Relaxed structures from a DFT study of B on Si's site at the threading edge (a-type) dislocation in SiC (P63mc)

They can include metastable forms and reference structures, such as a clean host or a free molecule. Learned potentials proposed many of the starting structures, and made any amorphous part.

The defect in the dipole's cell (BC240Si239, charge +1), relaxed in r2SCAN:
480
Lattice="13.9724 -16.1839 0.0157 16.7774 16.1839 -0.0009 0 0 10.0766" pbc="T T T"
Si 19.748 -5.724 0.012
Si 3.01 -3.276 0.005
Si 8.9 -3.336 0.009
Si 11.847 -3.201 0.011
Si 14.889 -3.145 0.011
Si 9.944 -0.524 0.009
Si 12.956 -0.447 0.011
Si 16.015 -0.389 0.015
Si 19.143 -0.263 0.02
Si 4.052 2.114 0.011
Si 7.647 2.103 0.025
Si 10.845 2.245 0.007
Si 13.927 2.309 0.007
Si 9.008 4.921 0.003
Si 12.127 5 0.002
Si 4.808 -0.775 0.076
Si 7.113 -0.805 0.11
C 5.958 -3.478 1.85
C 22.588 2.451 1.843
C 14.85 -13.964 1.898
C 10.431 -11.255 1.887
C 13.5 -11.273 1.897
C 16.632 -11.304 1.908
C 8.995 -8.606 1.882
C 12.038 -8.607 1.892
C 15.118 -8.582 1.902
C 18.236 -8.549 1.908
C 21.332 -8.521 1.911
C 7.481 -6.02 1.876
C 10.501 -5.97 1.888
C 13.529 -5.903 1.898
C 16.617 -5.833 1.904
C 19.761 -5.699 1.914
C 22.891 -5.725 1.902
C 8.906 -3.372 1.885
C 3.025 -3.271 1.887
C 11.849 -3.227 1.899
C 14.883 -3.161 1.903
C 24.62 -3.07 1.895
C 18.016 -3.036 1.923
C 21.37 -2.871 1.883
C 7.3 -0.763 1.935
C 4.681 -0.682 1.927
C 1.841 -0.495 1.874
C 10.033 -0.544 1.889
C 12.972 -0.455 1.897
C 15.987 -0.382 1.907
C 26.538 -0.413 1.893
C 29.596 -0.446 1.895
C 23.452 -0.305 1.886
C 18.906 -0.13 1.854
C 4.109 2.102 1.897
C 7.504 2.061 1.907
C 10.773 2.217 1.898
C 28.521 2.249 1.889
C 13.875 2.299 1.891
C 25.5 2.303 1.875
C 16.849 2.391 1.881
C 19.717 2.541 1.858
C 5.821 4.827 1.895
C 8.976 4.896 1.904
C 12.1 4.98 1.895
C 15.158 5.033 1.887
C 24.19 5.008 1.872
C 18.159 5.091 1.876
C 21.178 5.11 1.876
C 22.72 7.631 1.876
C 10.466 7.687 1.893
C 13.564 7.698 1.888
C 16.614 7.707 1.883
C 19.652 7.677 1.878
C 21.2 10.205 1.873
C 18.18 10.321 1.882
C 12.057 10.391 1.885
C 15.141 10.372 1.884
C 16.822 13.026 1.885
C 13.769 13.061 1.884
Si 13.22 -14.86 2.524
Si 11.927 -12.161 2.523
Si 15.024 -12.18 2.523
Si 10.501 -9.495 2.523
Si 13.568 -9.492 2.526
Si 16.673 -9.484 2.528
Si 19.79 -9.496 2.527
Si 8.998 -6.869 2.522
Si 5.945 -6.833 2.52
Si 12.029 -6.84 2.526
Si 15.094 -6.779 2.529
Si 18.213 -6.696 2.53
Si 21.322 -6.658 2.53
Si 4.45 -4.258 2.514
Si 7.453 -4.303 2.516
Si 10.419 -4.219 2.524
Si 13.408 -4.119 2.529
Si 16.504 -4.026 2.534
Si 26.146 -4.007 2.527
Si 22.966 -3.895 2.523
Si 19.712 -3.82 2.544
Si 5.98 -1.778 2.513
Si 8.729 -1.628 2.524
Si 3.195 -1.509 2.533
Si 11.57 -1.443 2.528
Si 14.559 -1.379 2.531
Si 28.013 -1.35 2.527
Si 24.926 -1.305 2.525
Si 5.713 0.979 2.473
Si 9.28 1.178 2.509
Si 2.377 1.256 2.505
Si 12.432 1.321 2.521
Si 15.46 1.393 2.526
Si 23.952 1.449 2.515
Si 26.938 1.357 2.521
Si 18.368 1.518 2.548
Si 4.213 3.921 2.502
Si 7.42 3.902 2.503
Si 10.589 4.023 2.514
Si 13.677 4.091 2.52
Si 25.656 4.07 2.517
Si 16.696 4.154 2.517
Si 22.652 4.201 2.512
Si 19.679 4.257 2.518
Si 8.926 6.735 2.517
Si 24.23 6.749 2.518
Si 12.032 6.784 2.518
Si 15.101 6.806 2.52
Si 18.131 6.828 2.519
Si 21.179 6.828 2.521
Si 19.667 9.403 2.52
Si 10.477 9.511 2.514
Si 13.589 9.483 2.516
Si 16.643 9.463 2.519
Si 15.263 12.142 2.516
Si 18.271 12.071 2.52
Si 17.069 14.801 2.514
Si 17.667 -1.257 2.582
Si 21.813 -1.108 2.564
Si 21.113 1.653 2.55
C 5.957 -1.868 4.328
C 13.268 -14.867 4.424
C 11.949 -12.17 4.418
C 15.042 -12.184 4.424
C 10.509 -9.505 4.414
C 13.578 -9.497 4.422
C 16.68 -9.485 4.43
C 19.792 -9.508 4.436
C 9 -6.882 4.405
C 12.028 -6.852 4.417
C 5.94 -6.848 4.401
C 15.094 -6.781 4.429
C 18.216 -6.697 4.436
C 21.324 -6.664 4.437
C 4.444 -4.289 4.387
C 7.453 -4.336 4.392
C 10.414 -4.245 4.407
C 13.387 -4.133 4.423
C 16.494 -4.014 4.435
C 26.166 -4.013 4.428
C 22.97 -3.893 4.436
C 19.726 -3.796 4.448
C 8.752 -1.703 4.403
C 3.237 -1.532 4.407
C 11.523 -1.469 4.42
C 14.497 -1.4 4.422
C 28.07 -1.363 4.42
C 24.994 -1.309 4.412
C 21.979 -1.204 4.389
C 5.659 1.057 4.417
C 9.255 1.176 4.426
C 2.414 1.258 4.416
C 12.378 1.308 4.425
C 26.988 1.345 4.414
C 15.401 1.375 4.425
C 24.002 1.425 4.402
C 21.162 1.685 4.36
C 4.217 3.929 4.412
C 7.411 3.875 4.417
C 10.575 4.011 4.419
C 13.657 4.075 4.419
C 16.682 4.128 4.413
C 25.672 4.057 4.411
C 19.665 4.198 4.397
C 22.669 4.192 4.391
C 8.92 6.721 4.42
C 24.233 6.743 4.403
C 12.026 6.774 4.418
C 15.097 6.791 4.414
C 18.129 6.806 4.404
C 21.172 6.805 4.399
C 19.664 9.386 4.398
C 10.477 9.504 4.419
C 13.595 9.474 4.413
C 16.65 9.45 4.406
C 15.288 12.13 4.408
C 18.289 12.058 4.399
C 17.122 14.784 4.409
C 17.638 -1.209 4.479
C 18.307 1.405 4.474
Si 14.885 -13.97 5.047
Si 10.449 -11.262 5.043
Si 13.517 -11.28 5.044
Si 16.64 -11.309 5.041
Si 9 -8.611 5.042
Si 12.043 -8.615 5.044
Si 15.121 -8.587 5.046
Si 18.236 -8.562 5.048
Si 21.33 -8.539 5.049
Si 7.476 -6.04 5.042
Si 10.495 -5.986 5.045
Si 13.518 -5.914 5.047
Si 19.756 -5.717 5.049
Si 5.952 -3.527 5.046
Si 8.893 -3.428 5.05
Si 3.05 -3.288 5.034
Si 11.817 -3.245 5.046
Si 14.845 -3.173 5.05
Si 24.66 -3.073 5.047
Si 4.792 -0.702 5.002
Si 26.621 -0.42 5.043
Si 23.561 -0.31 5.036
Si 7.493 2.019 5.041
Si 4.111 2.114 5.023
Si 10.743 2.21 5.043
Si 28.565 2.242 5.045
Si 25.546 2.293 5.046
Si 22.644 2.462 5.049
Si 5.82 4.812 5.033
Si 8.965 4.871 5.03
Si 12.086 4.967 5.038
Si 15.145 5.016 5.043
Si 24.208 5.011 5.04
Si 18.151 5.069 5.043
Si 21.17 5.079 5.033
Si 22.714 7.618 5.039
Si 10.465 7.671 5.035
Si 13.565 7.687 5.037
Si 16.616 7.695 5.038
Si 19.65 7.665 5.038
Si 21.197 10.19 5.039
Si 18.19 10.312 5.035
Si 12.072 10.382 5.035
Si 15.157 10.362 5.036
Si 16.857 13.016 5.035
Si 13.809 13.053 5.032
Si 16.611 -5.832 5.05
Si 22.898 -5.746 5.051
Si 17.987 -3.01 5.066
Si 21.393 -2.914 5.076
Si 7.267 -1.025 5.1
Si 9.956 -0.563 5.067
Si 1.919 -0.505 5.056
Si 12.891 -0.47 5.054
Si 29.667 -0.454 5.051
Si 15.872 -0.383 5.06
Si 13.831 2.286 5.05
Si 16.808 2.371 5.063
Si 19.683 2.454 5.072
B 18.411 -0.053 5.198
C 18.867 -0.273 6.753
C 14.871 -13.966 6.941
C 13.507 -11.269 6.933
C 16.63 -11.302 6.937
C 10.441 -11.25 6.928
C 9.003 -8.586 6.922
C 12.04 -8.598 6.931
C 15.117 -8.581 6.939
C 18.235 -8.564 6.946
C 21.332 -8.534 6.948
C 7.482 -6.006 6.915
C 10.492 -5.951 6.926
C 13.518 -5.897 6.936
C 16.612 -5.838 6.947
C 19.748 -5.723 6.948
C 22.877 -5.717 6.949
C 5.952 -3.503 6.907
C 8.867 -3.355 6.915
C 3.042 -3.284 6.903
C 11.809 -3.221 6.93
C 14.851 -3.163 6.94
C 24.605 -3.06 6.941
C 5.132 -0.785 6.876
C 6.77 -0.809 6.891
C 2.04 -0.51 6.938
C 9.799 -0.549 6.944
C 12.857 -0.465 6.939
C 29.685 -0.453 6.938
C 15.879 -0.405 6.943
C 26.608 -0.419 6.932
C 23.561 -0.331 6.906
C 4.11 2.118 6.927
C 7.582 2.094 6.939
C 10.788 2.232 6.939
C 28.548 2.247 6.933
C 13.867 2.294 6.941
C 25.525 2.3 6.928
C 16.853 2.366 6.941
C 22.629 2.534 6.898
C 19.741 2.569 6.909
C 5.83 4.806 6.934
C 8.991 4.908 6.926
C 12.106 4.988 6.93
C 15.162 5.029 6.929
C 24.206 5.044 6.916
C 18.16 5.104 6.918
C 21.181 5.157 6.899
C 10.467 7.692 6.93
C 13.567 7.704 6.927
C 16.616 7.717 6.92
C 19.648 7.699 6.912
C 22.722 7.659 6.913
C 21.196 10.215 6.912
C 18.184 10.33 6.915
C 12.056 10.4 6.928
C 15.149 10.38 6.922
C 16.851 13.029 6.917
C 13.785 13.064 6.92
C 17.983 -3.064 6.952
C 21.305 -2.848 6.957
Si 4.579 -2.495 7.545
Si 19.467 -2.027 7.513
Si 22.313 0.831 7.524
Si 20.075 0.865 7.488
Si 16.526 -13.106 7.569
Si 13.363 -13.047 7.566
Si 11.993 -10.369 7.564
Si 15.085 -10.385 7.565
Si 18.229 -10.422 7.568
Si 8.965 -10.319 7.562
Si 7.487 -7.72 7.561
Si 10.52 -7.707 7.564
Si 13.566 -7.688 7.565
Si 16.66 -7.662 7.567
Si 19.774 -7.598 7.569
Si 22.875 -7.577 7.57
Si 5.955 -5.187 7.563
Si 8.959 -5.1 7.567
Si 11.963 -5.006 7.565
Si 15.017 -4.961 7.568
Si 18.127 -4.873 7.57
Si 24.493 -4.86 7.563
Si 21.304 -4.757 7.569
Si 7.34 -2.549 7.57
Si 10.241 -2.332 7.566
Si 13.247 -2.256 7.566
Si 16.312 -2.191 7.569
Si 26.265 -2.192 7.562
Si 23.08 -2.077 7.558
Si 3.76 0.342 7.566
Si 8.084 0.339 7.588
Si 0.567 0.447 7.558
Si 11.224 0.454 7.573
Si 14.278 0.514 7.578
Si 25.169 0.539 7.562
Si 28.219 0.48 7.567
Si 17.278 0.601 7.559
Si 5.839 2.933 7.571
Si 9.12 3.097 7.561
Si 12.271 3.196 7.565
Si 27.081 3.173 7.564
Si 15.311 3.257 7.572
Si 24.133 3.317 7.559
Si 18.245 3.378 7.566
Si 21.191 3.468 7.551
Si 7.387 5.784 7.555
Si 10.517 5.868 7.556
Si 13.613 5.918 7.559
Si 22.713 5.947 7.557
Si 16.642 5.968 7.56
Si 19.659 5.985 7.558
Si 21.189 8.504 7.558
Si 12.022 8.6 7.555
Si 15.101 8.609 7.556
Si 18.144 8.587 7.556
Si 19.729 11.155 7.555
Si 13.639 11.285 7.552
Si 16.708 11.259 7.554
Si 18.427 13.9 7.554
Si 15.387 13.958 7.551
C 8.951 -10.317 9.444
C 7.489 -7.705 9.441
C 5.96 -5.156 9.434
C 8.977 -5.083 9.45
C 4.523 -2.479 9.429
C 7.399 -2.506 9.435
C 3.57 0.371 9.435
C 8.285 0.379 9.444
C 17.435 0.603 9.446
C 22.025 0.838 9.408
C 20.39 0.874 9.394
C 27.038 3.182 9.449
C 24.094 3.315 9.428
C 18.29 3.382 9.431
C 21.192 3.511 9.418
C 16.656 5.973 9.445
C 19.663 6.001 9.437
C 22.716 5.962 9.435
C 21.194 8.516 9.439
C 15.099 8.617 9.449
C 18.141 8.595 9.444
C 19.715 11.161 9.444
C 13.62 11.294 9.448
C 16.69 11.27 9.448
C 18.376 13.912 9.445
C 15.337 13.967 9.446
C 14.438 -15.724 9.458
C 16.495 -13.096 9.473
C 13.323 -13.037 9.461
C 11.977 -10.361 9.456
C 15.073 -10.377 9.467
C 18.229 -10.42 9.475
C 10.52 -7.699 9.452
C 13.566 -7.677 9.462
C 16.664 -7.654 9.47
C 19.774 -7.584 9.476
C 22.876 -7.567 9.474
C 11.98 -4.988 9.46
C 15.037 -4.947 9.466
C 18.142 -4.859 9.476
C 24.479 -4.852 9.464
C 21.309 -4.754 9.474
C 10.294 -2.306 9.456
C 13.303 -2.238 9.463
C 16.373 -2.179 9.472
C 26.214 -2.185 9.461
C 23.029 -2.081 9.461
C 19.556 -2.041 9.455
C 11.341 0.477 9.455
C 14.384 0.532 9.466
C 25.034 0.547 9.455
C 28.13 0.488 9.458
C 5.844 2.894 9.469
C 9.155 3.115 9.469
C 12.315 3.212 9.462
C 15.36 3.271 9.455
C 7.389 5.789 9.463
C 10.53 5.881 9.461
C 13.628 5.929 9.454
C 12.021 8.609 9.453
Si 22.563 2.516 10.047
Si 14.82 -13.96 10.085
Si 13.486 -11.262 10.084
Si 16.614 -11.296 10.088
Si 10.421 -11.24 10.079
Si 8.995 -8.578 10.08
Si 12.034 -8.59 10.082
Si 15.112 -8.574 10.085
Si 18.232 -8.56 10.086
Si 21.331 -8.527 10.088
Si 7.482 -5.983 10.08
Si 10.5 -5.943 10.083
Si 13.528 -5.885 10.084
Si 16.619 -5.828 10.085
Si 22.882 -5.721 10.078
Si 5.953 -3.438 10.064
Si 18.026 -3.035 10.085
Si 24.582 -3.05 10.073
Si 21.31 -2.887 10.051
Si 1.909 -0.497 10.067
Si 26.509 -0.407 10.08
Si 29.602 -0.442 10.084
Si 23.348 -0.294 10.071
Si 25.47 2.312 10.072
Si 28.497 2.255 10.08
Si 16.925 2.374 10.077
Si 19.803 2.547 10.054
Si 5.83 4.806 10.072
Si 15.184 5.043 10.079
Si 24.186 5.045 10.072
Si 18.183 5.112 10.077
Si 21.183 5.179 10.081
Si 10.475 7.699 10.073
Si 13.572 7.713 10.074
Si 16.621 7.724 10.076
Si 19.652 7.715 10.078
Si 22.725 7.672 10.077
Si 21.201 10.238 10.077
Si 18.175 10.337 10.076
Si 12.05 10.407 10.068
Si 15.139 10.389 10.073
Si 16.816 13.041 10.075
Si 13.753 13.075 10.069

The defect in the dipole's cell (BC240Si239, charge -1), relaxed in r2SCAN:
480
Lattice="13.9724 -16.1839 0.0157 16.7774 16.1839 -0.0009 0 0 10.0766" pbc="T T T"
Si 3 -3.268 0.005
Si 8.907 -3.325 0.009
Si 11.863 -3.199 0.008
Si 21.286 -2.917 0.012
Si 9.968 -0.524 0.007
Si 13 -0.454 0.008
Si 16.074 -0.406 0.016
Si 26.45 -0.405 0.018
Si 4.043 2.103 0.01
Si 7.671 2.094 0.024
Si 10.889 2.235 0.005
Si 13.987 2.293 0.004
Si 19.858 2.575 0.017
Si 22.556 2.564 0.019
Si 9.029 4.906 0.002
Si 4.802 -0.773 0.076
Si 7.114 -0.798 0.11
Si 19.225 -0.281 0.063
Si 23.274 -0.283 0.055
C 5.954 -3.469 1.85
C 14.825 -13.971 1.899
C 13.486 -11.28 1.898
C 16.625 -11.323 1.908
C 10.419 -11.248 1.89
C 9.005 -8.575 1.882
C 12.037 -8.604 1.893
C 15.115 -8.598 1.901
C 18.232 -8.583 1.906
C 21.336 -8.551 1.91
C 7.486 -5.997 1.877
C 10.508 -5.952 1.887
C 13.533 -5.907 1.896
C 16.617 -5.86 1.9
C 19.748 -5.757 1.909
C 22.871 -5.735 1.91
C 8.91 -3.354 1.886
C 3.011 -3.261 1.887
C 11.862 -3.222 1.896
C 14.898 -3.175 1.898
C 18.021 -3.09 1.899
C 24.556 -3.062 1.901
C 21.288 -2.905 1.915
C 7.294 -0.754 1.938
C 4.668 -0.685 1.926
C 1.815 -0.496 1.876
C 10.053 -0.544 1.888
C 13.018 -0.466 1.895
C 16.075 -0.418 1.906
C 26.449 -0.411 1.908
C 29.549 -0.446 1.9
C 19.242 -0.277 1.944
C 23.248 -0.288 1.941
C 4.104 2.092 1.895
C 7.531 2.059 1.904
C 10.822 2.211 1.896
C 28.479 2.248 1.894
C 13.951 2.283 1.89
C 16.98 2.343 1.881
C 25.434 2.31 1.884
C 19.868 2.58 1.874
C 22.529 2.556 1.876
C 5.827 4.805 1.894
C 8.997 4.881 1.903
C 12.131 4.969 1.894
C 15.197 5.015 1.887
C 18.176 5.111 1.87
C 24.204 5.064 1.871
C 21.189 5.169 1.874
C 10.471 7.677 1.895
C 13.571 7.695 1.889
C 16.614 7.721 1.882
C 19.648 7.707 1.878
C 22.727 7.669 1.877
C 21.195 10.226 1.874
C 18.167 10.338 1.883
C 12.038 10.397 1.889
C 15.125 10.383 1.885
C 16.796 13.035 1.886
C 13.729 13.067 1.886
Si 13.175 -14.862 2.527
Si 11.902 -12.164 2.524
Si 15.007 -12.19 2.523
Si 10.495 -9.488 2.524
Si 13.56 -9.499 2.526
Si 16.667 -9.505 2.526
Si 19.792 -9.52 2.526
Si 5.947 -6.805 2.522
Si 9.004 -6.846 2.523
Si 12.03 -6.835 2.525
Si 15.093 -6.794 2.526
Si 18.208 -6.734 2.528
Si 21.317 -6.685 2.53
Si 7.456 -4.284 2.516
Si 4.442 -4.243 2.515
Si 10.427 -4.202 2.522
Si 13.419 -4.118 2.525
Si 16.51 -4.047 2.527
Si 26.093 -3.987 2.531
Si 19.694 -3.888 2.534
Si 22.897 -3.875 2.536
Si 5.974 -1.771 2.511
Si 8.735 -1.608 2.522
Si 3.177 -1.503 2.532
Si 11.602 -1.436 2.522
Si 14.624 -1.383 2.525
Si 17.778 -1.296 2.532
Si 24.754 -1.276 2.535
Si 27.935 -1.34 2.531
Si 5.724 0.964 2.469
Si 9.328 1.182 2.507
Si 2.354 1.252 2.505
Si 12.502 1.312 2.518
Si 15.575 1.366 2.521
Si 26.863 1.36 2.525
Si 18.605 1.481 2.529
Si 23.813 1.473 2.532
Si 4.211 3.906 2.5
Si 7.438 3.89 2.5
Si 10.623 4.014 2.512
Si 13.722 4.074 2.517
Si 16.757 4.122 2.515
Si 25.629 4.078 2.519
Si 19.703 4.285 2.521
Si 22.668 4.265 2.523
Si 8.937 6.719 2.516
Si 12.045 6.777 2.517
Si 15.116 6.797 2.518
Si 18.134 6.841 2.518
Si 24.239 6.786 2.52
Si 21.182 6.867 2.52
Si 19.658 9.425 2.52
Si 10.462 9.511 2.517
Si 13.576 9.488 2.517
Si 16.631 9.475 2.519
Si 18.251 12.085 2.52
Si 15.23 12.155 2.517
Si 17.03 14.808 2.515
Si 21.298 -1.025 2.599
B 21.195 2.181 2.63
C 21.192 1.901 4.109
C 5.957 -1.856 4.328
C 13.234 -14.866 4.426
C 11.931 -12.171 4.42
C 15.027 -12.192 4.424
C 10.505 -9.495 4.416
C 13.569 -9.505 4.422
C 16.672 -9.508 4.428
C 19.794 -9.532 4.435
C 9.008 -6.853 4.406
C 5.944 -6.811 4.402
C 12.028 -6.847 4.416
C 15.087 -6.803 4.426
C 18.206 -6.742 4.435
C 21.317 -6.696 4.438
C 4.436 -4.268 4.388
C 7.457 -4.313 4.392
C 10.422 -4.227 4.406
C 13.396 -4.135 4.42
C 16.488 -4.059 4.431
C 26.115 -3.995 4.434
C 19.688 -3.893 4.445
C 22.907 -3.888 4.447
C 8.762 -1.684 4.404
C 3.22 -1.522 4.408
C 11.557 -1.461 4.418
C 14.564 -1.406 4.42
C 27.991 -1.351 4.425
C 17.703 -1.316 4.42
C 24.819 -1.29 4.423
C 5.657 1.052 4.413
C 9.294 1.18 4.423
C 2.395 1.258 4.416
C 12.435 1.301 4.421
C 15.485 1.349 4.416
C 23.953 1.442 4.41
C 26.942 1.351 4.418
C 18.447 1.454 4.411
C 4.214 3.917 4.411
C 7.426 3.865 4.415
C 10.603 4.003 4.416
C 13.691 4.061 4.416
C 16.721 4.11 4.414
C 25.658 4.071 4.416
C 19.667 4.308 4.398
C 22.701 4.291 4.4
C 8.929 6.704 4.419
C 12.035 6.767 4.418
C 15.105 6.787 4.414
C 18.119 6.845 4.403
C 24.249 6.795 4.405
C 21.179 6.865 4.397
C 19.655 9.417 4.399
C 10.463 9.5 4.422
C 13.581 9.48 4.415
C 16.634 9.472 4.407
C 15.254 12.148 4.411
C 18.269 12.078 4.401
C 17.083 14.794 4.412
C 21.331 -1.078 4.484
Si 14.858 -13.976 5.046
Si 10.433 -11.259 5.044
Si 13.5 -11.288 5.044
Si 16.63 -11.325 5.04
Si 9.006 -8.583 5.044
Si 12.038 -8.614 5.044
Si 15.114 -8.604 5.044
Si 18.232 -8.59 5.046
Si 21.335 -8.558 5.047
Si 7.481 -6.017 5.042
Si 10.502 -5.969 5.044
Si 13.521 -5.918 5.044
Si 16.607 -5.866 5.047
Si 19.744 -5.761 5.047
Si 22.877 -5.741 5.049
Si 5.95 -3.514 5.046
Si 8.9 -3.41 5.049
Si 3.035 -3.277 5.035
Si 11.834 -3.238 5.044
Si 14.866 -3.185 5.045
Si 4.784 -0.701 5.001
Si 12.95 -0.478 5.047
Si 15.998 -0.419 5.04
Si 26.514 -0.41 5.042
Si 23.33 -0.269 5.025
Si 19.124 -0.238 5.033
Si 7.523 2.017 5.04
Si 4.104 2.107 5.021
Si 10.791 2.204 5.04
Si 28.523 2.239 5.046
Si 13.903 2.267 5.042
Si 16.911 2.328 5.049
Si 25.493 2.297 5.049
Si 22.601 2.532 4.977
Si 19.792 2.551 4.977
Si 5.825 4.796 5.03
Si 8.987 4.859 5.028
Si 12.117 4.956 5.035
Si 15.181 5.001 5.038
Si 18.162 5.105 5.043
Si 21.186 5.138 5.026
Si 24.214 5.062 5.046
Si 10.47 7.665 5.033
Si 13.57 7.686 5.036
Si 16.612 7.714 5.038
Si 19.647 7.693 5.036
Si 22.721 7.654 5.038
Si 21.192 10.21 5.039
Si 18.176 10.33 5.036
Si 12.049 10.392 5.035
Si 15.137 10.377 5.036
Si 16.828 13.027 5.036
Si 13.761 13.064 5.034
Si 17.998 -3.089 5.05
Si 24.581 -3.06 5.053
Si 21.298 -2.916 5.058
Si 7.269 -1.01 5.096
Si 9.985 -0.56 5.064
Si 1.893 -0.502 5.055
Si 29.612 -0.451 5.052
C 14.85 -13.971 6.941
C 13.496 -11.275 6.934
C 16.624 -11.317 6.936
C 10.434 -11.244 6.931
C 9.01 -8.565 6.924
C 12.039 -8.596 6.931
C 15.114 -8.596 6.937
C 18.234 -8.592 6.945
C 21.337 -8.56 6.947
C 7.487 -5.987 6.916
C 10.499 -5.938 6.926
C 13.524 -5.902 6.934
C 16.614 -5.863 6.943
C 19.747 -5.763 6.948
C 5.952 -3.492 6.907
C 3.032 -3.273 6.905
C 8.874 -3.341 6.915
C 11.825 -3.218 6.928
C 14.872 -3.176 6.936
C 18.009 -3.091 6.949
C 5.128 -0.781 6.875
C 6.775 -0.804 6.89
C 2.017 -0.509 6.938
C 9.827 -0.547 6.942
C 12.905 -0.472 6.934
C 29.648 -0.452 6.94
C 15.958 -0.431 6.93
C 26.557 -0.42 6.933
C 18.989 -0.337 6.905
C 23.498 -0.335 6.904
C 4.103 2.109 6.925
C 7.604 2.087 6.937
C 10.828 2.223 6.936
C 28.521 2.245 6.936
C 13.919 2.28 6.934
C 16.915 2.333 6.935
C 25.502 2.304 6.934
C 19.776 2.577 6.862
C 22.63 2.567 6.859
C 5.836 4.787 6.932
C 9.011 4.893 6.924
C 12.131 4.977 6.928
C 15.189 5.018 6.927
C 18.171 5.116 6.921
C 24.214 5.076 6.923
C 21.188 5.192 6.895
C 10.474 7.679 6.929
C 13.573 7.7 6.928
C 16.615 7.727 6.921
C 19.646 7.72 6.912
C 22.726 7.686 6.914
C 21.193 10.233 6.912
C 18.175 10.345 6.916
C 12.043 10.399 6.93
C 15.136 10.388 6.924
C 16.83 13.037 6.92
C 13.754 13.069 6.925
C 22.87 -5.738 6.95
C 24.566 -3.061 6.951
C 21.284 -2.891 6.964
Si 4.574 -2.49 7.546
Si 22.328 0.885 7.548
Si 21.204 3.492 7.536
Si 13.338 -13.054 7.567
Si 16.511 -13.118 7.569
Si 11.983 -10.37 7.565
Si 15.077 -10.398 7.565
Si 18.229 -10.444 7.567
Si 8.965 -10.302 7.567
Si 7.491 -7.702 7.563
Si 10.524 -7.695 7.565
Si 13.567 -7.694 7.564
Si 16.661 -7.683 7.565
Si 19.777 -7.626 7.567
Si 5.955 -5.176 7.563
Si 8.966 -5.088 7.567
Si 11.974 -5.002 7.564
Si 15.028 -4.973 7.564
Si 18.135 -4.901 7.566
Si 24.473 -4.861 7.569
Si 21.3 -4.781 7.573
Si 7.342 -2.541 7.569
Si 10.256 -2.328 7.565
Si 13.274 -2.262 7.562
Si 16.35 -2.215 7.562
Si 26.222 -2.191 7.567
Si 19.519 -2.08 7.568
Si 23.033 -2.077 7.571
Si 3.746 0.338 7.566
Si 8.103 0.335 7.586
Si 0.537 0.442 7.559
Si 11.265 0.446 7.569
Si 14.344 0.497 7.565
Si 25.114 0.537 7.565
Si 28.172 0.477 7.568
Si 17.367 0.559 7.567
Si 20.127 0.902 7.551
Si 5.846 2.919 7.569
Si 9.152 3.086 7.558
Si 12.318 3.183 7.561
Si 15.371 3.235 7.566
Si 27.053 3.174 7.569
Si 24.116 3.339 7.553
Si 18.294 3.375 7.552
Si 7.399 5.764 7.553
Si 10.539 5.856 7.555
Si 13.638 5.909 7.557
Si 16.658 5.97 7.561
Si 19.666 6.001 7.558
Si 22.718 5.971 7.559
Si 21.188 8.519 7.558
Si 8.905 8.593 7.554
Si 12.024 8.596 7.555
Si 15.1 8.614 7.557
Si 18.142 8.599 7.557
Si 19.722 11.165 7.556
Si 13.621 11.289 7.555
Si 16.693 11.267 7.555
Si 18.409 13.903 7.554
Si 15.357 13.96 7.553
C 8.956 -10.294 9.446
C 7.496 -7.684 9.442
C 5.96 -5.144 9.435
C 8.983 -5.069 9.45
C 4.517 -2.476 9.429
C 7.4 -2.499 9.436
C 3.555 0.364 9.435
C 8.3 0.372 9.443
C 20.425 0.902 9.43
C 22.039 0.89 9.429
C 24.086 3.344 9.427
C 18.333 3.384 9.426
C 21.209 3.548 9.396
C 16.671 5.98 9.444
C 19.669 6.025 9.434
C 22.724 5.993 9.434
C 21.194 8.535 9.44
C 15.098 8.623 9.449
C 18.138 8.61 9.443
C 19.708 11.172 9.445
C 16.677 11.277 9.449
C 18.36 13.914 9.446
C 15.311 13.967 9.448
C 14.412 -15.73 9.46
C 16.482 -13.11 9.472
C 13.302 -13.043 9.463
C 11.972 -10.359 9.457
C 15.068 -10.391 9.467
C 18.23 -10.447 9.473
C 10.527 -7.686 9.452
C 13.57 -7.683 9.462
C 16.666 -7.678 9.468
C 19.776 -7.62 9.474
C 22.878 -7.589 9.475
C 11.99 -4.986 9.458
C 15.046 -4.961 9.463
C 18.148 -4.894 9.468
C 24.46 -4.858 9.47
C 21.3 -4.787 9.48
C 10.306 -2.305 9.454
C 13.323 -2.246 9.459
C 16.398 -2.203 9.464
C 26.177 -2.187 9.467
C 19.576 -2.082 9.479
C 22.982 -2.082 9.479
C 11.373 0.467 9.452
C 14.435 0.513 9.459
C 24.987 0.548 9.469
C 28.092 0.485 9.463
C 17.505 0.576 9.467
C 5.85 2.877 9.466
C 9.184 3.102 9.466
C 12.359 3.2 9.46
C 27.016 3.187 9.455
C 15.414 3.256 9.453
C 7.4 5.763 9.461
C 10.55 5.867 9.46
C 13.652 5.922 9.454
C 12.023 8.604 9.455
C 13.604 11.296 9.451
Si 14.796 -13.967 10.086
Si 13.473 -11.269 10.085
Si 16.607 -11.313 10.087
Si 10.409 -11.236 10.083
Si 9 -8.561 10.082
Si 12.033 -8.589 10.083
Si 15.111 -8.588 10.083
Si 18.234 -8.587 10.084
Si 21.338 -8.552 10.087
Si 7.486 -5.967 10.082
Si 10.507 -5.932 10.083
Si 13.536 -5.889 10.083
Si 16.625 -5.85 10.082
Si 19.748 -5.761 10.086
Si 22.87 -5.737 10.087
Si 5.952 -3.43 10.065
Si 14.911 -3.156 10.082
Si 18.044 -3.068 10.08
Si 24.536 -3.044 10.083
Si 1.886 -0.499 10.068
Si 29.562 -0.443 10.089
Si 25.43 2.318 10.084
Si 28.462 2.252 10.086
Si 16.997 2.353 10.082
Si 5.837 4.784 10.07
Si 12.157 4.988 10.077
Si 15.216 5.03 10.078
Si 18.203 5.114 10.073
Si 24.188 5.068 10.075
Si 21.192 5.203 10.082
Si 10.482 7.687 10.074
Si 13.579 7.709 10.075
Si 16.623 7.729 10.076
Si 19.652 7.73 10.079
Si 22.729 7.694 10.079
Si 18.165 10.347 10.077
Si 21.198 10.251 10.078
Si 12.034 10.409 10.072
Si 15.126 10.395 10.074
Si 16.793 13.046 10.076
Si 13.718 13.08 10.072
